Computed values

crystal  symmetry  system  method  remark  computed VBM–CBM gap [eV]
antiperovskite Gd3AlC  -  -3.6% biaxial strain parallel to (001), zero out-of-plane strain  HSE06  -  0.00
RbCaSbI6  P312  -  LDA  doubtful: it relaxed to a cell whose proportions differ from the given one's by over 8%  2.20